First-principles data

When a (11-21)-oriented ThRhSn surface (#189) is calculated with PET-MAD, on structures that it relaxed and DFT didn't (remark: on the RhSn side of (11−21), nearest to Rh and Th), the activation energy for N2* dissociation (ML potential energies and geometries) is 0.74 eV and the MLIP transition-state energy for N2 dissociation on MLIP-relaxed structures is 0.00 eV.
When a (210)-oriented LaRhSi surface (#198) is calculated with PET-MAD, on structures that it relaxed and DFT didn't (remark: on (210), nearest to Si), the activation energy for N2* dissociation (ML potential energies and geometries) is 0.59 eV and the E_ads(dissociated N2, adjacent fragments, MLIP//MLIP) is -3.17 eV.